With HSE06, we obtain for Ti at the Sn position (Ti_Sn) in stannite-type copper zinc tin sulphide (sublattice concentration 1/5) a unit-cell parameter a of 5.422 Å, a unit-cell parameter c of 10.88 Å, an average distance from the impurity site to the 4 nearest atoms of 2.288 Å and a ΔV_atom/V_atom of -0.972 %.